First-principles data

According to rev-vdW-DF2, cubic ruthenium tetroxide has an energy difference E(C2/c) − E(this phase) of 0.000 eV atom⁻¹.

At the HSE06 level, Cl_O in low-density a-InGaZnO₄ (5.53 g/cm³) (host O site with Zn/In/In/Zn neighbours originally at 2.07/2.09/2.15/2.17 Å) (remark: a learned potential made the glass; not checked against measurements; one site in one model) shows a (+1/-1) charge transition level below the CBM of -0.41 eV.